Task: estimate the hybrid DFT (HSE06) result for CaSn2Te3 (P-3m1).
Answer: formation energy -0.76 eV per atom

Task: estimate the hybrid DFT (HSE06) result for Ta3Mo4Cr(110) surface (P4/mmm) (4.5 Å thick).
Answer: calculated band gap 0.00 eV

Task: estimate the DFT-PBEsol result for the (110) surface of Fe5PtPdNi3 (P4mm) (3.7 Å film).
Answer: surface energy 2.45 J/m²

Q: What does r²SCAN+SOC give for ScGe (Pnma)?
A: The density of states within about 0.2 eV of the Fermi level is 0.423 states/eV per atom.

Q: What does DFT (r2SCAN) give for HgZnS2(010) surface (Pmn21) (8.0 Å thick)?
A: The ionization energy is 5.96 eV.

Q: What does DFT (LDA) give for In2Sb4S8ClF (Cm)?
A: The electron effective mass is 0.31 electron masses.

Task: estimate the DFT-PBEsol result for Ca6Si2SO (C2/m).
Answer: bulk modulus 51 GPa

Q: What does DFT (r2SCAN) give for a neutral As vacancy (site 1 of 2) in B5P2As2Sb (R3m) (30-atom cell)?
A: The mean outward shift of the defect site's first shell of neighbours is 0.088 Å and the largest shift of a host atom is 0.172 Å.